Calculated properties

Q: What does PBE0-D3(BJ) on r²SCAN+rVV10 geometries give for the reaction Ga-O + H2O → Ga-OH + H-O of one molecule with one Ga-O bond in amorphous InGaZnO4 (at one 1.87 Å bond picked as typical, with the attacked Ga bonded to 5 O, and the leaving O to 1 Ga, 2 Zn and 1 In at angles of 103°, 106° and 131° to the bond) (remark: a learned potential made the glass; the attacked bond doesn't fully break)?
A: The theoretical electronic gap of the cell at k = 0 in the transition state (TS) is 3.31 eV and the theoretical E$_{g}$(Γ) of the product cell is 3.32 eV.